First-principles data

atomic O adsorbed on Ru(10-15) precovered with 0.6 cymene per nm², 1.69 nm² cell, cymene: p-cymene
functional: rev-vdW-DF2
remark: the search may have missed a lower arrangement of the layer
shortest bond from adsorbate O to surface Ru: 1.89 Å

cubic carbon (space group Fd3̄m), Si_C-Mg_C complex, charge -1, spin 1/2, about Cs symmetry, nucleus: Mg with 9 C at 1.80 to 2.22 Å and 1 Si at 2.22 Å, part of the defect, 1.8 Å from the atom with the most spin
functional: HSE
quadrupole coupling eQVzz/h of ²⁵Mg: -16.8 MHz
field-gradient asymmetry η: 0.06
net spin on the atom (in its Voronoi cell): 0.025 electrons
net s spin on the atom (in its PAW sphere): -0.002 electrons
net p spin on the atom (in its PAW sphere): 0.011 electrons
net d spin on the atom (in its PAW sphere): 0.019 electrons

hydroxylated alpha-Al₂O₃ (0001) carrying 15.3 × 10¹⁴ bridging OH/cm², band of the O-H stretch of hydrogen-bonded OH bonded to two Al (2 modes per cell) at the reacting site before the step O-H* + HfBr4 → O-HfBr3* + HBr, simulation cell of 1.4 nm²
functional: rev-vdW-DF2
remark: not checked against measurements
infrared intensity (per cell, field normal to the surface): 0.4 km/mol

amorphous ternary oxide containing gallium and zinc in a mole ratio of 2 to 1, O atom (bonded to 1 Ga and 3 Zn at 1.89 to 2.12 Å), pristine structure from quench run 3
functional: HSE06 on r2SCAN geometries
remark: such values missed their lab check; a learned potential made the glass
quadrupole coupling C_Q of ¹⁷O: -1.62 MHz

an extra Rh atom in amorphous ZrO2, charge +2, Fermi level at mid-gap, mean over cells' lowest sites
functional: r2SCAN+rVV10 on r2SCAN geometries
remark: not checked against measurements; a learned potential made the glass
solution energy (against bulk Rh): 1.41 eV
solution energy (against a free Rh atom): -4.38 eV

α-cristobalite SiO₂(101) with single silanols (one OH per surface Si) at 4.9 per nm², reaction O-Co(C5H5)* + H2O2 → O-Co(OOH)* + CpH (co-reactant's ligand exchange; following O-H* + CoCp2 → O-Co(C5H5)* + CpH; the grafted Co is bonded to one O and one OH of the surface), surface supercell of 1.63 nm²
functional: transition-state theory on ωB97M-V//r2SCAN+rVV10
remark: r2SCAN+rVV10 missed its lab check on barriers; a lower path may exist; a spin crossing wasn't calculated; the products lie above the transition state; the reference surface isn't in its lowest form; the reference surface relaxed to a lower form; the surface rearranged as it relaxed
log10 of the rate of crossing the barrier in s⁻¹ (from the gas at 1 Torr, per free site, 100 °C): -1.0
log10 of the rate of crossing the barrier in s⁻¹ (from the gas at 1 Torr, per free site, 200 °C): -0.6
log10 of the rate of crossing the barrier in s⁻¹ (from the gas at 1 Torr, per free site, 300 °C): -0.2
log10 of the rate of crossing the barrier in s⁻¹ (from the gas at 1 Torr, per free site, 400 °C): 0.0
log10 of the rate constant of crossing the barrier in s⁻¹ (from the adsorbed state, 100 °C): 4.9
log10 of the rate constant of crossing the barrier in s⁻¹ (from the adsorbed state, 200 °C): 6.8

first transition state in the aqueous cleavage of the Si-Si bond of SiH(OSiH3)2-SiH3 (a cluster model of silicon's native oxide) by F⁻ with NH4⁺, 3 further explicit waters, etchant at 1 mol/L, its parts already together, associative path; at this point: Si-F forms
functional: ωB97M-V/SMD//B3LYP-D4
Si-Si Wiberg bond order (bond to the leaving group): 0.94
intrinsic atomic orbital charge on the central Si: 1.19 e
intrinsic atomic orbital charge on the leaving Si: 0.35 e
Si-F Wiberg bond order (forming bond): 0.20

t-ZrO₂ (101) slab in vacuum (P42/nmc, 6 cation layers), Miller indices for a 3.6 × 3.6 × 5.2 Å cell, 1×2 supercell, unpassivated, 2 Al_Zr + 1 V_O per 91 Å² cell, dopants in the central layers
functional: r2SCAN+rVV10
remark: not checked against measurements
solution energy (taking up corundum and giving off monoclinic ZrO2): 1.060 eV per Al
magnitude of the change on doping in the vacuum-level step: 0.26 eV

HfH(NH₂)F* dissociation to HfH(NH₂)* + F* on the HfN(100) surface exposing both Hf and N
functional: RPBE//rev-vdW-DF2
remark: this method puts whole depositions too far uphill
reaction energy (each species adsorbed separately): 0.17 eV

hexagonal pentatitanium trisilicide (space group P6₃/mcm), randomly distributed Ti vacancies, defect site fraction 6.2/100 overall, 10% on Ti sites, spin-polarized with FM initial guess
functional: GGA-PBEsol
remark: relaxed without spin
root-mean-square displacement of the atoms from their lattice sites: 0.09 Å
largest principal strain against the perfect crystal at equal volume (in any cell, uncertain by up to 2 points): 0.8 %

reaction Rh(EtCp)(CO)2* → Rh(cyclo[C(CHCH3)CHCHCHCH])(CO)2* + H* on Rh(111) precovered with 10.2 O per nm², A = 1.57 nm²
functional: RPBE//rev-vdW-DF2
remark: the barrier may be far too high, as the path may not begin at the reactant's lowest pose; the reactant is unbound in this method, so this means little
activation barrier from the adsorbed reactant: 1.80 eV

gaseous toluene
functional: binary-encounter-Bethe (BEB) theory on G0W0 levels//ωB97X-D3(BJ)
remark: not checked against measurements
electron energy at the peak of the ionization cross section: 72 eV